At the HSE06 on r²SCAN geometries level, an O atom (bonded to 2 In, 1 Ga and 1 Zn; 2.89 Å from the defect) at interstitial H (charge -1; as H on metal; nearest metals Zn at 1.7 Å, In at 1.9 Å, Zn at 2.6 Å, Ga at 2.8 Å and Ga at 3.0 Å) in InGaZnO₄ quenched into the amorphous state at 270 K ps⁻¹ (remark: such values missed their lab check; a learned potential made the glass; usually not the lowest form at this charge; the sign means little, as η is near 1) shows a ¹⁷O quadrupolar coupling constant C_Q of -3.00 MHz.

At the r²SCAN with semicore states level, an O atom (bonded to 2 Ga and 1 Zn at 1.86 to 1.99 Å) in amorphous phase of In-Ga-Zn-O with 2:2:1 cation stoichiometry (defect-free, quenched sample 4) (remark: such values missed their lab check; a learned potential made the glass) shows a ¹⁷O quadrupolar coupling constant C_Q of 5.50 MHz.

According to r²SCAN with semicore states, an O atom (bonded to 2 In and 2 Zn at 1.86 to 2.17 Å) in amorphous phase of In-Ga-Zn-O with 1:1:2 cation stoichiometry (defect-free, quenched sample 4) (remark: such values missed their lab check; a learned potential made the glass) has a ¹⁷O quadrupolar coupling constant C_Q of 1.84 MHz.

According to HSE06 on r²SCAN geometries, an O atom (bonded to 1 In and 2 Ga; 3.19 Å from the defect) at interstitial H (charge -1; as a hydroxyl; nearest metals Zn at 2.6 Å, In at 2.6 Å, In at 2.7 Å, Ga at 3.0 Å and Ga at 3.1 Å) in amorphous In-Ga-Zn oxide (In:Ga:Zn = 1:3:2) (remark: such values missed their lab check; a learned potential made the glass; metals trap two of the electrons, and in HSE06 such forms are almost never as stable as charge +1; the sign means little, as η is near 1) has a ¹⁷O quadrupolar coupling constant C_Q of 2.98 MHz.